Simulation summary

r2SCAN+D3(BJ)-ATM predicts that the (110) facet of Zn₅Cu₄Ag (space group P4/mmm) (4.0 Å thick layer) has a theoretical band gap Eg of 0.0 eV. HSE gives the (010) facet of Mg₂BaS₃ (space group Immm) (5.2 Å thick layer) a theoretical band gap Eg of 3.9 eV. BEEF-vdW gives the (110) facet of Cu₇Ag₃ (space group P4mm) (7.7 Å thick layer) a theoretical band gap Eg of 0.0 eV. HSE predicts that GaRu₅Ti₄ (space group P4/mmm) has a theoretical band gap Eg of 0.0 eV. evGW@r2SCAN predicts that Sb₆Se₆Te₂S (space group Cm) has a theoretical band gap Eg of 0.5 eV. HSE gives the (110) facet of Ru₂NbTi (space group P4/mmm) (6.5 Å thick layer) a theoretical band gap Eg of 0.0 eV. evGW0@r2SCAN predicts that HfSeH₂ (space group R3m) has a theoretical band gap Eg of 1.5 eV. HSE predicts that the (110) facet of GaSc₅Te₄ (space group I4/m) (12.9 Å thick layer) has a theoretical band gap Eg of 0.0 eV. HSE12 gives the (10-10) surface of Au6GeBi2 (space group P-3m1) (10.1 Å film) a theoretical band gap Eg of 0.0 eV. HSE gives the (001) surface of KTlCl4 (space group I41/a) (15.1 Å film) a theoretical band gap Eg of 4.0 eV. HSE predicts that the (110) facet of Au₃TiMg₂ (space group P4/mmm) (4.5 Å thick layer) has a theoretical band gap Eg of 0.0 eV. N12-SX gives the (010) facet of LiCNS (space group Pnma) (7.3 Å thick layer) (remark: doubtful: the cells may differ in a second way, such as a distortion that only some of them made, so their differences needn't come from the stated change) a theoretical band gap Eg of 5.5 eV. HSE gives a (001)-oriented slab of CdNaRbO₂ (around 7 Å in thickness, indices relative to the ordered structure's axes, outermost Rb exchanged for K) a theoretical band gap Eg of 2.6 eV. HSE gives the (101) surface of PdAgSn4 (space group P4/mmm) (7.6 Å film) a theoretical band gap Eg of 0.0 eV. PBEsol+DMFT gives the (100) facet of NiMoSrP₂ (space group I4̄m2) (5.8 Å thick layer) a theoretical band gap Eg of 0.0 eV. r²SCAN predicts that the (010) facet of TaCaBa₂O₆ (space group C2/m) (5.9 Å thick layer) has a theoretical band gap Eg of 0.0 eV.